Calculated properties

According to r²SCAN, Nb2O11P2Sr (R-3m, #166) has a hole mass (in the ab plane) of 3.0 m_e and a hole mass (along c) of 2.6 m_e.
According to r²SCAN, Pd2SiY (Pnma, #62) has a reflectance (450 nm) of 45 %, a reflectance (550 nm) of 53 %, a reflectance (633 nm) of 54 % and a reflectance (650 nm) of 54 %.
At the r²SCAN level, InSc2 (P63/mmc, #194) shows an interband ε2 (3 eV) of 12 and an interband ε2 (5 eV) of 7.0.
At the r²SCAN level, GeLa2Pt4Sn3 (P-4m2, #115) shows a volume of 22.0 Å³/atom.
According to r2SCAN+rVV10, Cl2HfO6P2 (P-3m1, #164) has an electron effective mass of 1.10 m_e.
According to r2SCAN+rVV10 shifted to the HSE06 gap, Ag2FeSe4Sn (Pmn21, #31) has a refractive index at 589 nm (along a) of 2.72, a refractive index at 589 nm (along b) of 3.34 and a refractive index at 589 nm (along c) of 2.99.
According to r²SCAN, AgBa2Sn2Zn (P-6m2, #187) has a formation energy of -0.58 eV/atom.
According to r2SCAN+rVV10, Ba8Bi3Sb2 (Cmmm) has a states at the Fermi level per eV per atom of its element (Ba 5d) of 0.24, a states at the Fermi level per eV per atom of its element (Bi 6s) of 0.024, a states at the Fermi level per eV per atom of its element (Bi 6p) of 0.077, a states at the Fermi level per eV per atom of its element (Sb 5s) of 0.007 and a states at the Fermi level per eV per atom of its element (Sb 5p) of 0.068.
At the r²SCAN level, Ca2Cu4Ge3Pt (P-4m2, #115) shows an interband ε2 (3 eV) of 7.2 and an interband ε2 (5 eV) of 6.4.
At the HSE06 level, CaF6HgK2 (P21/c, #14) shows a calculated band gap of 5.31 eV.
According to r²SCAN, AuPt2Zn4 (Cmmm, #65) has an elastic constant (C44) of 11.8 GPa, an elastic constant (C55) of 43.1 GPa and an elastic constant (C66) of 63.0 GPa.
At the HSE06 level, TlSr3NiO6 (C2/c) shows a calculated least direct gap of 2.53 eV and a calculated band gap with spin-orbit coupling of 2.36 eV.